Simulation summary

[HSEsol] BaSc2S4O12 in P-1: computed energy band gap = 5.11 eV
[MEAM (force field)] MnNi4 in I4/m: softest optical mode frequency at q = 0 (negative if unstable) = 191.3 cm⁻¹
[DFT (PBEsol)] K2CdSiTe4 in I-42m, ordering with I-42m symmetry, 33% of pairs unlike: average volume per atom = 31.3 Å³ per atom
[DFT (PBEsol)] Zn2Cd4Se3Te3 in Cm: enthalpy of formation = -0.48 eV/atom
[rev-vdW-DF2] Al3AsSeS2 in Cm: average DOS within approximately ±0.2 eV of the Fermi level = 0.398 states/eV per atom
[EV93] SnGe in C2/m, (001)-plane biaxial strain: -1.6%: average DOS within approximately ±0.2 eV of the Fermi level = 0.010 states/eV per atom
[HSE06+D3(BJ)] C10H16N2O2 in P-1: computed direct band gap = 4.231 eV
[DFT (r2SCAN)] SrCaIrAuIn4 in P1, (001)-plane biaxial strain: -1%: longest center-to-vertex distance in the Sr coordination polyhedron = 3.615 Å, strain perpendicular to the (001) plane = 1.118 %